| Compound | Space group | Case | Functional | Result |
|---|---|---|---|---|
| RuPtBi6 | Pmn21 | (001) surface, slab: large | r2SCAN | hydrogen adsorption energy calculated with the r²SCAN functional 0.25 eV; *OOH adsorption energy ΔE from r2SCAN 3.68 eV; E_ads(H) − E_ads(OOH) (r²SCAN) -3.43 eV |
| rhombohedral Ni3Cu2Al5 | R-3m | slab: large | r2SCAN | hydrogen adsorption energy calculated with the r²SCAN functional -0.34 eV; *CH3 adsorption energy ΔE from r2SCAN 0.90 eV; E_ads(H) − E_ads(CH3) (r²SCAN) -1.25 eV |
| ZrSn2 | Fddd | (011) surface, slab: large | r2SCAN | hydrogen adsorption energy calculated with the r²SCAN functional -0.38 eV; nitrogen adsorption energy calculated with the r²SCAN functional -1.22 eV; E_ads(H) − E_ads(N) (r2SCAN) 0.84 eV |
| rhombohedral Ba7Ta6O21 | R-3m | (0001) face, slab: large | r2SCAN | hydrogen adsorption energy calculated with the r²SCAN functional 0.57 eV |